Y4Sc3GaN8 in P2/m was studied in HSEsol, where its theoretical lowest direct band-gap energy E_dir equals 1.166 eV.
H12CuSnN2O6 in P-1 (-1.5% (100) biaxial strain) was studied in PBEsol+D3, where its net magnetization equals 0.05 μ_B/atom.
GaBP2 in P3m1 was studied in GGA-PBE, where its mean atomic volume equals 16.0 A^3/atom.
Within rigid-ion Morse (force field), ordered Sn0.25Si0.75O2 in Pmm2 (under uniaxial strain of +2% in the [001] direction, other dimensions fixed) is found to have a ΔE vs. the undeformed cell of 3.518 meV per atom and an applied uniaxial stress (σ > 0 for tension) of 4.991 GPa.
Within DFT-LDA, Ti3Al5 in Pmmm is found to have a density of states within about 0.2 eV of the Fermi energy of 0.597 states/eV per atom.
Within PET-OMat-S (machine-learned potential), Ti4NiCu3Al4 in Pm (+1.5% biaxial strain in the (001) plane, other dimensions held) is found to have a ΔE vs. the undeformed cell of 5.632 meV per atom and a direction-averaged in-plane stress σip (positive for tension) of 4.007 GPa.
Within GGA-PBE, BaSnF4 in P21 is found to have a harmonic mean of the directional hole effective masses of 3.104 mₑ.
CuMgSe2 in R3m (under uniaxial strain of +2% in the [0001] direction, other dimensions fixed) was studied in GGA-PBEsol, where its density of states within about 0.2 eV of the Fermi energy equals 0.593 states/eV per atom, its average vF equals 3.489 10⁵ m/s, its ΔE vs. the undeformed cell equals 2.262 meV per atom and its applied uniaxial stress (σ > 0 for tension) equals 1.711 GPa.
Within PBE+D3(BJ), Se (selenium) in P3_121 (+1.2% (0001) biaxial strain) is found to have a lattice strain perpendicular to the (0001) planes of -0.683 %.
Within GGA-PBE, LiMo3O4 in Cmmm (P = 20 GPa) is found to have a density of states within about 0.2 eV of the Fermi energy of 0.431 states/eV per atom.
Within PET-OMAD-S (machine-learned potential), Ba2ZrSnO6 in Fm-3m (+0.75% uniaxial strain along [111]) is found to have a mean atomic volume of 14.4 A^3/atom.
Within GGA-PBE, ordered CoGe0.25Si0.75 in P2_1 ([100], [010] shear strain component = +6.75%) is found to have a theoretical band gap Eg of 0.00 eV.
D022 VPt3 (in the VAl3 lattice) was studied in GGA-PBE, where its Drude plasma energy ħω_p along the c axis equals 4.367 eV, its direction-averaged resistivity scaling figure of merit (ρ0λ) equals 9.352 10⁻¹⁶ Ω m², its basal-plane ρλ equals 8.430 10⁻¹⁶ Ω m² and its ρ × λ parallel to the c axis equals 11.97 10⁻¹⁶ Ω m².
YSc2Al3N6 in Cm was studied in PET-OMat-S (machine-learned potential), where its formation energy from the elements equals -1.43 eV per atom.
Within MACE-MPA-0 (machine-learned potential), Ir2PtCuAl8 in C222 is found to have a lowest ω_opt(Γ) (< 0 if imaginary) of 55.04 cm^-1.
Nb2Ti3N5 in I4/mmm was studied in MACE-MPA-0 (machine-learned potential), where its G_VRH equals 126.5 GPa, its E_Hill equals 328.9 GPa, its C11 equals 447.6 GPa, its C12 equals 275.0 GPa, its C13 equals 120.1 GPa and its C33 equals 540.3 GPa.
Within PET-MAD-S 1.6 (machine-learned potential), ordered AlW0.5Mo0.5 in C2/m is found to have a mean atomic volume of 15.2 A^3/atom.
Within GGA-PBE, InNiPdSn in P3m1 is found to have a mean atomic volume of 20.8 A^3/atom.
Within LAK, cubic aluminum phosphide (uniaxial strain ∥ [001]: +1.5%) is found to have a mean atomic volume of 20.9 A^3/atom.
CaZn2 in P6_3/mmc was studied in PET-OMat-S (machine-learned potential), where its formation energy from the elements equals -0.28 eV per atom. Experimentally, CaZn2 (Imma) has a formation enthalpy of -22.5 kcal/mol (298 K).
Cs3BrI2 in P4/mmm (+1.5% (001) biaxial strain) was studied in DFT-LDA (remark: without LO-TO splitting), where its highest-frequency Γ mode without LO–TO splitting equals 95 cm^-1.
Within DFT-LDA, LiFeHf2O6 in Pmm2 (P = 8 GPa) is found to have a net magnetization of 0.49 μ_B/atom.
Ca4ZnO5 in I4/mmm was studied in GGA-PBE, where its electron band mass equals 0.46 mₑ.
Within GGA-PBE, NaAgClBr in R3m is found to have a formation energy from the elements of -1.10 eV per atom.